DFT results

amorphous Ga-Zn oxide (Ga:Zn = 1:5), Zn atom (neighbours O at 1.97, 1.98 and 2.00 Å; H at 1.68 Å; nearest metal Ga at 3.12 Å; 1.68 Å from the defect) at an O vacancy holding one H (charge +1; as H on metal; the missing O was bonded to 1 Ga and 3 Zn; nearest metals Zn at 1.7 Å, Zn at 2.1 Å, Zn at 2.2 Å, Ga at 3.0 Å and Zn at 3.4 Å) / DFT (r2SCAN) (remark: such values missed their lab check; a learned potential made the glass) / C_Q(⁶⁷Zn): -3.9 MHz / asymmetry parameter of the nuclear quadrupole interaction: 0.56